Crystal, Space group, Case, Functional, Remark, Result
zinc-blende BP, F-43m, Sc on B's site, DD-RSH-CAM, a charge may not be stable, "maximum stable charge state, q_max 2 e"
YAG (YAG), -, As_O defect, HSE06, a charge may not be stable; the carriers may be the host's own; a further charge may be stable; not checked against measurements, "maximum stable charge state, q_max 7 e"
monoclinic arsenic triselenide, "C2/m, #12", "Ba_As defect, 4i lattice site, nearest-neighbour shell of 6 Se atoms, mean separation 2.68 Å", DD-RSH-CAM, this method missed its lab check, "maximum stable charge state, q_max 1 e; minimum stable charge state -1 e"
an adatom of F on free-standing monolayer WSe2 (2H) under 2% biaxial tension, -, -, dielectric-dependent range-separated hybrid r2SCAN, -, highest thermodynamically stable charge state 1 e; lowest stable charge state -1 e
monoclinic Al7GaN8, "Cm, #8", "Pt_Ga defect, ordered alloy", HSE06, -, "maximum stable charge state, q_max 2 e; minimum stable charge state -3 e"
cubic Zn3MgSe4, "P-43m, #215", "Sc_Mg defect, ordered alloy", r2SCAN with HSE06 band edges, a further charge may be stable; this method missed its lab check, "maximum stable charge state, q_max 1 e; minimum stable charge state 0.00 e"
cubic Al4Sb3As, "P-43m, #215", "Sr_Al defect, ordered alloy", r2SCAN+rVV10 with HSE06 band edges, this method missed its lab check, "maximum stable charge state, q_max 0.00 e; minimum stable charge state -1 e"
rhombohedral molybdenum disulfide, -, Pt_Mo defect, r2SCAN+rVV10 with HSE06 band edges, -, "maximum stable charge state, q_max 1 e"
rhombohedral Bi2Se3, R-3m, Cr on Bi's site, DD-RSH-CAM, this method missed its lab check, "maximum stable charge state, q_max 0.00 e; minimum stable charge state -1 e"
monoclinic Al3YN4, "Cm, #8", "Nb_Y defect, ordered alloy", HSE06, -, "maximum stable charge state, q_max 2 e; minimum stable charge state 0.00 e"
orthorhombic strontium bismuth tantalate, "Cmc21, #36", Li_Sr defect, r2SCAN with HSE06 band edges, this method missed its lab check, "maximum stable charge state, q_max 1 e; minimum stable charge state -1 e"
cubic CdMg3Te4, "P-43m, #215", "Mo_i defect, ordered alloy", r2SCAN+rVV10 with HSE06 band edges, a lower state may be missing; a further charge may be stable, "maximum stable charge state, q_max 3 e; minimum stable charge state 0.00 e"
cubic Al3InAs4, "P-43m, #215", "Pt_i defect, ordered alloy", r2SCAN with HSE06 band edges, a lower state may be missing; a charge may not be stable, "maximum stable charge state, q_max 2 e; minimum stable charge state -1 e"
hexagonal molybdenum ditelluride, -, F_Te defect, HSE06, this method missed its lab check, "maximum stable charge state, q_max 1 e; minimum stable charge state 0.00 e"
tetragonal ZnMgSe2, "P-4m2, #115", "B_Mg defect, ordered alloy", r2SCAN+rVV10 with HSE06 band edges, a charge may not be stable; a further charge may be stable; this method missed its lab check, "maximum stable charge state, q_max 1 e; minimum stable charge state -1 e"
Mo_ad on free-standing ML MoSi2N4, -, -, dielectric-dependent range-separated hybrid r2SCAN, -, highest thermodynamically stable charge state 1 e; lowest stable charge state 0.00 e
luzonite-type AlGa3As4, -, "Si_As defect, ordered alloy", HSE06, not checked against measurements, "maximum stable charge state, q_max 0.00 e; minimum stable charge state -1 e"
zinc-blende gallium phosphide, -, B_i defect, r2SCAN with HSE06 band edges, a charge may not be stable; a lower state may be missing; a further charge may be stable, "maximum stable charge state, q_max 3 e"
Ga3AlP4, P-43m, "Ag on Al's site, an ordered alloy", DD-RSH-CAM, a charge may not be stable, "maximum stable charge state, q_max 1 e"
orthorhombic ZnMgO2, "Pmc21, #26", "Cr_Zn defect, ordered alloy", DD-RSH-CAM, this method missed its lab check, "maximum stable charge state, q_max 2 e; minimum stable charge state 0.00 e"
InAl3P4, P-43m, "H on P's site, an ordered alloy", HSE06, -, "maximum stable charge state, q_max 2 e"
cubic AlGa7As8, "F-43m, #216", "Ba_Al defect, ordered alloy", DD-RSH-CAM, this method missed its lab check, "maximum stable charge state, q_max 1 e; minimum stable charge state -1 e"
monoclinic Al7BN8, "Cm, #8", "Ta_i defect, ordered alloy", HSE06, a lower state may be missing; a further charge may be stable; this method missed its lab check, "maximum stable charge state, q_max 5 e"
Si2CN4, Aea2, interstitial P, HSE06, a lower state may be missing; a further charge may be stable; this method missed its lab check, "maximum stable charge state, q_max 3 e"